First-principles data

When FeB-type LaSi(010) surface (10.0 Å film) is calculated with WC (remark: doubtful: it includes the strain energy of another functional's geometry), the surface energy σ is 1.09 J/m2.
When the (110) surface of half-Heusler ScNiSb (F-43m) (6.4 Å film) is calculated with DFT-r2SCAN (remark: doubtful: it includes the strain energy of another functional's geometry), the surface energy σ is 1.53 J/m2.
We ran DFT-PBEsol on ThPdSn(110) surface (F-43m, cubic) (9.5 Å film) and found that its surface energy σ is 1.47 J/m2.
We ran DFT-PBEsol on Hf₂NbTi₂C₅(010) surface (Imm2, orthorhombic) (8.9 Å film) and found that its surface energy σ is 1.81 J/m2.
When NiAgCu₂(100) surface (I-4m2, tetragonal) (5.5 Å film) is calculated with MACE-MPA-0 (machine-learned potential), the surface energy σ is 1.24 J/m2.
We ran DFT-PBEsol on VW₂Si₆(001) surface (Immm, orthorhombic) (9.5 Å film) and found that its surface energy σ is 3.04 J/m2.
We ran DFT-PBE on Cu₃In₂AlO₆(100) surface (C2/m, monoclinic) (21.4 Å film) and found that its surface energy σ is 1.59 J/m2.
When Ti₃CN₂(100) surface (C2/m, monoclinic) (13.5 Å film) is calculated with DFT-r2SCAN, the surface energy σ is 3.49 J/m2.
We ran DFT-PBE on the (11-20) surface of BaSi2 (P6/mmm) (16.4 Å film) (remark: doubtful: it includes the strain energy of another functional's geometry) and found that its surface energy σ is 0.28 J/m2.
When WC-type VN(11-20) surface (4.1 Å film) is calculated with PET-OMAD-S (machine-learned potential), the surface energy σ is 3.34 J/m2.
When α-AlH₃(11-20) surface (9.0 Å film) is calculated with PBEsol+D3(BJ) (remark: doubtful: it includes the strain energy of another functional's geometry), the surface energy σ is 0.87 J/m2.
When Ga₃Al₂P₅(11-20) surface (R3m, rhombohedral) (3.9 Å film) is calculated with DFT-r2SCAN (remark: doubtful: it includes the strain energy of another functional's geometry), the surface energy σ is 0.76 J/m2.
We ran revPBE on face-centered cubic Sr(001) surface (12.0 Å film) (remark: doubtful: it includes the strain energy of another functional's geometry) and found that its surface energy σ is 0.32 J/m2.
We ran DFT-r2SCAN on CuBiOTe(100) surface (P4/nmm, tetragonal) (6.0 Å film) (remark: doubtful: it includes the strain energy of another functional's geometry) and found that its surface energy σ is 0.44 J/m2.
We ran CHGNet 0.3.0 (machine-learned potential) on the (010) surface of Nb2AsP (Imm2) (5.1 Å film) and found that its surface energy σ is 1.55 J/m2.
When TaNbN₂(100) surface (Amm2, orthorhombic) (10.3 Å film) is calculated with PET-OMat-S (machine-learned potential), the surface energy σ is 2.67 J/m2.